Substitutional Si on the B site in dolomite-type MnB2SnO6 (1 in 8) was studied in LDA, where its total spin moment per cell equals 19.04 μB and its largest on-site spin moment equals 4.424 μB.
Within LDA, substitutional In on the Sb site (3-fold site) in monoclinic Sb2AsS2 [C2/m] (1 in 12) is found to have a theoretical largest energy gap near the Fermi level of 0.433 eV and a theoretical HOMO-LUMO energy gap ΔEHL of 0.433 eV.